crystal; symmetry; functional; remark; result
trigonal LaSc2LuO6; P3m1; PBEsol; doubtful: the cell is unstable against strain in DFT; "elastic constant C11 221.3 GPa; elastic constant C12 165.3 GPa; elastic constant C13 101.9 GPa; elastic constant C33 164.3 GPa; elastic constant C44 77.39 GPa"
trigonal HfCrSi2C4; P3m1; HSE06; doubtful: the cell is unstable against strain in DFT; "elastic constant C11 342.7 GPa; elastic constant C12 109.4 GPa; elastic constant C13 98.94 GPa; elastic constant C33 369.2 GPa; elastic constant C44 -13.59 GPa"
tetragonal Cu2CaGeTe4; I-42m; PET-OMAD-S (machine-learned potential); -; "elastic constant C11 59.68 GPa; elastic constant C12 49.35 GPa; elastic constant C13 39.63 GPa; elastic constant C33 39.56 GPa; elastic constant C44 -14.78 GPa"
trigonal Na2MnO2; P-3m1; PBEsol; doubtful: the cell is unstable against strain in DFT; "elastic constant C11 -233.7 GPa; elastic constant C12 398.4 GPa; elastic constant C13 8.91 GPa; elastic constant C33 70.65 GPa; elastic constant C44 3.11 GPa"
tetragonal MnInSn; I4mm; r2SCAN; doubtful: the cell is unstable against strain in DFT; "elastic constant C11 89.49 GPa; elastic constant C12 35.59 GPa; elastic constant C13 32.52 GPa; elastic constant C33 66.23 GPa; elastic constant C44 -123.2 GPa"
hexagonal TiTaCu2; P-6m2; PET-OMAD-S (machine-learned potential); -; "elastic constant C11 150.1 GPa; elastic constant C12 175.5 GPa; elastic constant C13 109.8 GPa; elastic constant C33 236.8 GPa; elastic constant C44 35.82 GPa"
ZrPdAg; P4/nmm; EAM (force field); -; "elastic constant C11 111.8 GPa; elastic constant C12 116.4 GPa; elastic constant C13 109.1 GPa; elastic constant C33 130.1 GPa; elastic constant C44 55.26 GPa"
tetragonal Co5Ni; P4/mmm; HSE06; doubtful: the run may have ended in a false, metastable or unconverged electronic or spin state; "elastic constant C11 103.1 GPa; elastic constant C12 32.39 GPa; elastic constant C13 151.7 GPa; elastic constant C33 241.6 GPa; elastic constant C44 116.6 GPa"
rhombohedral Ca3Ta2O8; R-3m; PBEsol; doubtful: the cell is unstable against strain in DFT; "elastic constant C11 111.3 GPa; elastic constant C12 64.23 GPa; elastic constant C13 83.79 GPa; elastic constant C33 257.3 GPa; elastic constant C44 -96.58 GPa"
hexagonal WGeSi; P-62m; PBEsol; doubtful: the cell is unstable against strain in DFT; "elastic constant C11 196.4 GPa; elastic constant C12 227.1 GPa; elastic constant C13 113.2 GPa; elastic constant C33 245.4 GPa; elastic constant C44 -177.6 GPa"
LiSr2O6I; R-3; PBEsol+D3(BJ); -; "elastic constant C11 119.9 GPa; elastic constant C12 101.6 GPa; elastic constant C13 54.40 GPa; elastic constant C33 197.8 GPa; elastic constant C44 47.08 GPa"
cubic RbCaIrH6; F-43m; N12; -; "elastic constant C11 66.53 GPa; elastic constant C12 22.04 GPa; elastic constant C44 -0.13 GPa"
cubic MgPb3O4; P-43m; HSE06; doubtful: the cell is unstable against strain in DFT; "elastic constant C11 91.98 GPa; elastic constant C12 72.07 GPa; elastic constant C44 -72.22 GPa"
tetragonal LiBiTi2O6; P4mm; PBEsol; doubtful: the cell is unstable against strain in DFT; "elastic constant C11 234.9 GPa; elastic constant C12 40.16 GPa; elastic constant C13 65.38 GPa; elastic constant C33 55.79 GPa; elastic constant C44 -13.79 GPa"
cubic ZrPtZnIn; F-43m; SevenNet-l3i5 (machine-learned potential); -; "elastic constant C11 106.4 GPa; elastic constant C12 110.8 GPa; elastic constant C44 32.19 GPa"
trigonal Ru2AlSi2; P-3m1; AM05; doubtful: the cell is unstable against strain in DFT; "elastic constant C11 301.5 GPa; elastic constant C12 136.2 GPa; elastic constant C13 137.2 GPa; elastic constant C33 407.8 GPa; elastic constant C44 -19.58 GPa"
tetragonal WPdNi2Ge2; P4mm; SevenNet-0 (machine-learned potential); -; "elastic constant C11 169.8 GPa; elastic constant C12 176.1 GPa; elastic constant C13 143.8 GPa; elastic constant C33 253.7 GPa; elastic constant C44 -70.76 GPa"
tetragonal Sr2MnSnO6; I4/m; PBEsol; doubtful: the cell is unstable against strain in DFT; "elastic constant C11 285.1 GPa; elastic constant C12 102.4 GPa; elastic constant C13 111.7 GPa; elastic constant C33 302.8 GPa; elastic constant C44 -157.2 GPa"
tetragonal Ag2GaAlO4; I-4; PBEsol; doubtful: the cell is unstable against strain in DFT; "elastic constant C11 138.2 GPa; elastic constant C12 137.4 GPa; elastic constant C13 107.5 GPa; elastic constant C33 126.7 GPa; elastic constant C44 -7.76 GPa"
cubic PdO2; Pa-3; SevenNet-l3i5 (machine-learned potential); doubtful: the cell is unstable against strain in DFT; "elastic constant C11 -77.86 GPa; elastic constant C12 240.5 GPa; elastic constant C44 25.30 GPa"
tetragonal Ag2RbPS4; I-42m; PET-OMat-S (machine-learned potential); -; "elastic constant C11 47.63 GPa; elastic constant C12 55.33 GPa; elastic constant C13 26.83 GPa; elastic constant C33 33.35 GPa; elastic constant C44 13.40 GPa"
tetragonal PbHg2ZnTe4; P-4m2; PET-OMat-S (machine-learned potential); -; "elastic constant C11 47.23 GPa; elastic constant C12 16.72 GPa; elastic constant C13 28.60 GPa; elastic constant C33 46.94 GPa; elastic constant C44 -66.12 GPa"
tetragonal TaTiSb; P4/nmm; PET-MAD-S 1.6 (machine-learned potential); doubtful: the cell is unstable against strain in DFT; "elastic constant C11 134.9 GPa; elastic constant C12 135.2 GPa; elastic constant C13 117.8 GPa; elastic constant C33 231.1 GPa; elastic constant C44 -41.00 GPa"
NaRbS; P42/mmc; PBEsol; doubtful: the cell is unstable against strain in DFT; "elastic constant C11 32.22 GPa; elastic constant C12 20.37 GPa; elastic constant C13 12.57 GPa; elastic constant C33 36.51 GPa; elastic constant C44 -7.24 GPa"
tetragonal Pd3CuZn2; P4/mmm; PBEsol; doubtful: the cell is unstable against strain in DFT; "elastic constant C11 164.2 GPa; elastic constant C12 198.8 GPa; elastic constant C13 154.0 GPa; elastic constant C33 222.9 GPa; elastic constant C44 92.84 GPa"
rhombohedral LaPO3; R3m; PET-OMAD-S (machine-learned potential); -; "elastic constant C11 57.53 GPa; elastic constant C12 171.4 GPa; elastic constant C13 26.32 GPa; elastic constant C33 43.42 GPa; elastic constant C44 -7.93 GPa"
cubic MnRhPtAl; F-43m; PBEsol; doubtful: the cell is unstable against strain in DFT; "elastic constant C11 169.7 GPa; elastic constant C12 226.6 GPa; elastic constant C44 117.6 GPa"
rhombohedral InTaF6; R-3m; SevenNet-l3i5 (machine-learned potential); -; "elastic constant C11 17.79 GPa; elastic constant C12 17.30 GPa; elastic constant C13 7.83 GPa; elastic constant C33 17.25 GPa; elastic constant C44 4.35 GPa"
tetragonal CsKS; P42/mmc; MACE-MPA-0 (machine-learned potential); -; "elastic constant C11 18.80 GPa; elastic constant C12 12.13 GPa; elastic constant C13 5.37 GPa; elastic constant C33 27.15 GPa; elastic constant C44 -2.89 GPa"
tetragonal Mg2Sc2Au4B; I4/mmm; PET-OMat-S (machine-learned potential); doubtful: the cell is unstable against strain in DFT; "elastic constant C11 93.35 GPa; elastic constant C12 98.31 GPa; elastic constant C13 71.96 GPa; elastic constant C33 143.1 GPa; elastic constant C44 12.45 GPa"
tetragonal BaWS4; I41/a; PET-OMat-S (machine-learned potential); -; "elastic constant C11 42.46 GPa; elastic constant C12 22.21 GPa; elastic constant C13 20.74 GPa; elastic constant C33 36.48 GPa; elastic constant C44 9.64 GPa"
BaHfIrAl; F-43m; BEEF-vdW; -; "elastic constant C11 136.4 GPa; elastic constant C12 73.69 GPa; elastic constant C44 -11.71 GPa; median of the optical transition energies 1.526 eV"